the gas-phase reaction MoCl4(NMe2) → MoCl4 + NMe2 was studied in ωB97M(2)//PBE0-D3(BJ) (remark: not checked against measurements), where its bond dissociation enthalpy (BDE) at 298 K equals 193.7 kJ mol⁻¹. Within r²SCAN+rVV10//rev-vdW-DF2, SiHF2 adsorbed on Si-terminated PtSi(011) (axes b < a < c) (remark: the same calculation in rev-vdW-DF2 missed its lab check) is found to have an E_f [HF(g)/SiH4(g)/H2(g) reference] of -3.58 eV. Within HSE06-D3(BJ)//r²SCAN+rVV10, butylphosphonic acid adsorbed on W native oxide, modeled as a-WO3 with 4.1 OH/nm² (supercell area of 1.46 nm²) (remark: not checked against measurements; one patch of a glass that a learned potential made) is found to have an energy of molecular adsorption, with negative values meaning bound of -1.62 eV. an interstitial O2 molecule in amorphous In-Ga-Zn oxide (In:Ga:Zn = 4:2:3) (at a site beside a void where it rests at charge 0 as a triplet O2 molecule, with O bonded to In at 2.51 Å, In at 2.64 Å, and O bonded to no metal) was studied in HISS (remark: a learned potential made the glass; not checked against measurements, and a related check on crystals missed; one site in one model), where its (0/-2) level's depth below the conduction band minimum equals 0.91 eV, its (0/-1) level's depth below the conduction band minimum equals 1.26 eV and its (-1/-2) level's depth below the conduction band minimum equals 0.56 eV. [ZnF2(H2O)4](aq) + F⁻(aq) ⇌ [ZnF3(H2O)2]⁻(aq) + 2 H2O was studied in ωB97M-V/SMD//B3LYP-D4 with 12 explicit outer waters (remark: this method missed its lab check; the method's mean absolute error on like measurements is 1.8 log units), where its decadic logarithm of the complexation constant at 25 °C equals -1.3 and its Δ_rG° at 25 °C equals 7.3 kJ mol⁻¹. The reaction O-H* + Ru(tmm)(CO)3 → O-Ru(CO)3(tmm·H)* (Ru(tmm)(CO)3 = tricarbonyl(trimethylenemethane)ruthenium) at a full inhibitor layer of (dimethylamino)trimethylsilane (bound by SiMe3(NMe2) + H* → SiC3H9* + C2H7N; 2.7 per nm²) on Mo native oxide, modeled as a-MoO3 with 4.1 OH/nm² (A = 1.46 nm², P = 10 Pa) was studied in transition-state theory on optB88-vdW//r²SCAN+rVV10 (remark: not checked against measurements; a higher saddle may lie on the way; a surface atom is drawn up, over an unknown barrier; an unconfirmed saddle; one patch of a glass that a learned potential made; with estimated vibrations), where its E_a(from adsorbed state, 250 °C) in the Arrhenius rate law equals 1.48 eV, its log k (base 10, k in s⁻¹) for the surface reaction from the adsorbed state at 250 °C equals -1.1, its decadic logarithm of the reverse reaction rate constant, k in s⁻¹, at 250 °C equals 3.5 and its base-10 logarithm of the per-site forward rate in s⁻¹ at 250 °C, assuming no reverse reaction equals -8.9. Within harmonic transition-state theory on r²SCAN+rVV10//rev-vdW-DF2, the reaction CH3C(CH)OH* → CH3C(CH)O* + H* on Si-terminated MnP-type RhSi(011) (axes b < a < c) (remark: the same calculation in rev-vdW-DF2 missed its lab check on barriers) is found to have a log10 of the forward rate constant in s⁻¹ at 200 °C of 8.8, a log10 of the forward rate constant in s⁻¹ at 300 °C of 9.4, a log10 of the forward rate constant in s⁻¹ at 400 °C of 9.8 and a log10 of the reverse rate coefficient in s⁻¹ per surface site at 300 °C, for unit coverages of the reacting species of 0.9. Within DFT-r2SCAN, the Mo/TaN/Mo sandwich with bcc (110) leads and ~20 Å of melt-quenched TaN (lowest total energy among 3 small samples, stack order bottom → top, close-packed rows aligned parallel) (remark: a learned potential made the glass) is found to have a net charge per unit area of the bottom Mo from Bader analysis of 2.8 e/nm², a TaN net Bader charge per unit interface area of -6.2 e/nm² and a Bader charge per area on the upper Mo (positive = electron loss) of 3.4 e/nm². Within DFT-HSE06, a vacancy–vacancy defect pair (V_O–V_Si) in sinoite (Si2N2O) (charge -1, spin 1/2, about C1 symmetry, nucleus: N with 3 Si at 1.71 to 1.76 Å, 2.66 Å from the atom with the most spin) is found to have an isotropic part of the nitrogen-14 hyperfine tensor of 7.88 MHz, a ¹⁴N dipolar HFCC A_dip (A∥ = A_iso + 2A_dip) of 2.43 MHz, a ¹⁴N nuclear quadrupole coupling constant of -2.20 MHz, a η of 0.08, a net unpaired spin inside the atomic Voronoi polyhedron of 0.041 electrons and a N_s↑ − N_s↓ in the atom's PAW sphere of 0.003 electrons. Within r²SCAN on r²SCAN+rVV10 geometries, the reaction B-N + NH3 → B-NH2 + H-N of one molecule with one B-N bond in a-BN with sp² hybridization (one bond selected for low TS and product energies, r = 1.51 Å, CN(attacked B) = 3 N, CN(leaving N) = 3 B, angles to the bond at the leaving atom 105° and 135°) (remark: barely checked against measurements; the glass is a bond-switching model; probably about 0.2 eV too low, to judge by coupled cluster on molecules; the highest of 2 saddles; the molecule is no longer intact at the start) is found to have a ΔE‡ relative to the molecule's lowest minimum beside the bond of 0.62 eV. the exchange reaction Ti(CH3)Cl3(g) + SiH2Cl2(g) → TiCl4(g) + SiH2ClCH3(g) was studied in ωB97X-D3(BJ), where its reacting Ti-C bond length in reactant 1 equals 2.01 angstrom, its MBO of the reacting Ti–C bond in reactant 1 equals 1.20, its first reactant's Hirshfeld charge on titanium equals 0.45 e, its r(Si-Cl) for the reacting bond of reactant 2 equals 2.04 angstrom, its Mayer bond order (MBO) of the reactive Si–Cl bond in the second reactant equals 1.18 and its Hirshfeld charge of the silicon atom in the second reactant equals 0.35 e. one B atom filling a single Si vacancy in the uppermost plane of the Co/Si-terminated CoSi (100) facet was studied in BEEF-vdW on rescaled rev-vdW-DF2 geometries (remark: the same calculation in rev-vdW-DF2 missed its lab check on pure metals), where its E_seg (vs. equivalent site 4.4 Å deep, negative when this site is preferred) equals -0.22 eV. An O–O defect pair (O_i–O_i) in HfZrO4 (Pc, #7) (polar orthorhombic phase, Hf and Zr in alternate (001) planes, charge +1, spin 1/2, about C1 symmetry, nucleus: O with 1 O at 1.32 Å, 1 Zr at 2.18 Å and 1 Hf at 2.19 Å, part of the defect and with the most spin) was studied in r²SCAN on HSE06 geometries (remark: this charge is never the stable one; the sign means little, as η is near 1), where its oxygen-17 quadrupole coupling constant (QCC) equals 12.0 MHz. Within ωB97M-V//ωB97X-D3(BJ), the dissociative (e,2e) ionization of gas-phase Ni(NH2)2 to NH2⁺ and neutral Ni(NH2) (remark: not checked against measurements) is found to have a minimum energy thermochemically required for the reaction at 0 K of 14.40 eV. Within RPBE//r²SCAN+rVV10, the reaction OH(surface) + 1/2 Cl2(g) → Cl(surface) + 1/2 O2(g) + 1/2 H2(g) on α-cristobalite SiO2(101) with 4.9 single silanols per nm², after replacing 0.6 OH per nm² by Cl (1.63 nm² cell) (remark: not checked against measurements) is found to have an integral reaction energy at this coverage, averaged from zero coverage of 1.58 eV. A Zr interstitial (Zr_i) in Al3Zr (Pm-3m, #221) was studied in RPBE (remark: the same calculation in r2SCAN missed its lab check on diffusion in compounds), where its E_m equals 1.85 eV and its activation energy for diffusion (formation + migration), stoichiometric crystal at 300 °C equals 5.00 eV. Pca2₁ HfO2 ((101) epitaxial film, in-plane biaxial strain +1%) was studied in r²SCAN+rVV10, where its density equals 10.439 g cm⁻³ and its effective IR-active phonon frequency equals 302 cm-1. Within PBEsol ΔSCF on r²SCAN+rVV10 geometries, a surface Al atom (bonded to 6 Ni and 2 Al, and to O of the adsorbate; 0.2 Å above the adsorbate-free surface's top heavy atom) beside intact adsorbed EtCOOH on clean NiAl(110) surface (adsorbed at a surface density of 1.08 × 10¹⁴ per cm²) (remark: its lab check passed, but had no case like this) is found to have an Al 2p3/2 binding energy shift relative to the substrate peak of 0.48 eV. the reaction Rh(cod)(Cp)* → Rh(cyclo[CCHCHCHCH])(cod)* + H* on Rh(111) precovered with 10.2 H per nm² (1.57 nm² cell, cod: 1,5-cyclooctadiene) was studied in harmonic transition-state theory on RPBE//rev-vdW-DF2 (remark: the barrier may be too high, as the path starts above the reactants' lowest state; any barrier to entering the layer is left out; may be too fast, as any rise to the separated fragments isn't counted), where its log₁₀ of the reaction probability per gas-surface collision at 300 °C, without blocking by the layer equals -12.2. ion-pair production in the gas phase (e + CHFI2 → CFI2⁺ + H⁻ + e) was studied in ωB97M-V//ωB97X-D3(BJ) (remark: not checked against measurements), where its minimum energy thermochemically required for the reaction at 0 K equals 10.92 eV. Within RPBE, Cl substituting for Al at the Σ3 (112)[1-10] symmetric tilt grain boundary in L12 Al3Sc (one solute atom per 1.64 nm²) (remark: not checked against measurements; the cut leaves faces that lie above the crystal's plain ones) is found to have a ΔW_sep per solute atom (Rice-Wang), solute at the most stable site of either fracture surface, negative for embrittlement of -2.98 eV. gaseous SiHFI (name: fluoroiodosilyl radical) was studied in binary-encounter-Bethe (BEB) theory on Hartree-Fock orbitals with an ωB97M-V threshold (remark: not checked against measurements), where its total electron-impact ionization cross section at 70 eV equals 9.09 Å², its total electron-impact ionization cross section at 100 eV equals 8.57 Å², its total electron-impact ionization cross section at 200 eV equals 6.55 Å², its total electron-impact ionization cross section at 500 eV equals 3.76 Å² and its total electron-impact ionization cross section at 1000 eV equals 2.26 Å². Within DD-PBE0, H interstitial in amorphous In-Ga-Zn-O (In:Ga:Zn = 1:4:1) (174-atom supercell, sample 6) (remark: a learned potential made the glass; the activation energy is too high, to judge by measurements) is found to have a long-range migration enthalpy E_m from the ground-state site, q = +1 of 1.53 eV. Within transition-state theory on rev-vdW-DF2//r²SCAN+rVV10, the reaction [C8H17O3P]H* + RuO4 → [C8H17O3P]ORuO2(OH)* at a full inhibitor layer of octylphosphonic acid (bound by OctPO3H2 + NH2* → PC8H18O3* + NH3; 4.3 per nm²) on amorphous Si3N4 with 4.3 NH2 and 4.3 NH per nm² (1.16 nm² cell, gas at 10 Pa) (remark: not checked against measurements; its edge-sharing tetrahedra may be unusually reactive; one patch of a glass that a learned potential made; the slab has a lower form; with estimated vibrations) is found to have an E_a(from adsorbed state, 250 °C) in the Arrhenius rate law of 0.84 eV, a log k (base 10, k in s⁻¹) for the surface reaction from the adsorbed state at 250 °C of 4.2, a decadic logarithm of the reverse reaction rate constant, k in s⁻¹, at 250 °C of -4.8 and a log10 of the fraction of impinging molecules that react at 250 °C of -9.5.